DFT results

W-Ir-Zn compound W2Ir3Zn (space group P4/mmm), Cd_{Zn} center, 1 of 4 replaced
functional: r2SCAN
cell parameter a: 2.801 Å
lattice parameter c: 11.28 Å
average distance from the impurity site to the 12 nearest atoms: 2.769 Å
lattice volume change on a per-atom basis: 1.892 %

SbSc2Te (space group R-3m)
functional: r2SCAN
cell parameter a: 4.160 Å
lattice parameter c: 20.46 Å
density: 5.512 g/cc
average nearest-neighbor distance: 2.920 Å
minimum distance between any two atoms: 2.894 Å

Ca-Zn-Al compound CaZnAl (space group C2/m)
functional: r2SCAN
cell parameter a: 9.597 Å
lattice constant b: 5.564 Å
lattice parameter c: 5.589 Å

Ru-Rh-Ni compound Ru7Rh2Ni (space group P3m1), Pt_{Rh} center (next to 6 Rh and 6 Ru), 16.7% Pt doping
functional: r2SCAN
cell parameter a: 2.698 Å
lattice parameter c: 21.18 Å
average distance from the impurity site to the 12 nearest atoms: 2.704 Å
lattice volume change on a per-atom basis: 0.354 %

Hf-In compound Hf3In4 (space group P4/mbm), Y_{Hf} center (10-fold site), 1 of 12 replaced
functional: r2SCAN
cell parameter a: 10.26 Å
lattice parameter c: 3.126 Å
average distance from the impurity site to the 10 nearest atoms: 3.189 Å
lattice volume change on a per-atom basis: 1.111 %

Zr3Ti2NbN6 (zirconium titanium niobium nitride) (space group P3m1), C_{N} center (site 3 of 6), 4.17% C doping
functional: r2SCAN
cell parameter a: 3.149 Å
lattice parameter c: 15.40 Å
average distance from the impurity site to the 6 nearest atoms: 2.193 Å
lattice volume change on a per-atom basis: 0.360 %

Sc-Au-Ga compound Sc2AuGa3 (space group P3m1)
functional: r2SCAN
cell parameter a: 4.324 Å
lattice parameter c: 6.775 Å

1T-titanium disulfide (space group P-3m1), Br_{S} center, 5.56% Br doping
functional: r2SCAN+D3(BJ)
cell parameter a: 3.413 Å
lattice parameter c: 5.774 Å
average distance from the impurity site to the 3 nearest atoms: 2.670 Å
lattice volume change on a per-atom basis: 1.921 %